bare Cu(111), reaction SiH2Cl2 → SiH2Cl* + Cl* (dissociative adsorption), 0.88 nm² cell by r2SCAN+rVV10 -> qB(reacting Cu, TS) 0.16 e, qB(reacting Si, TS) 2.02 e, qB(reacting Cl, TS) -0.59 e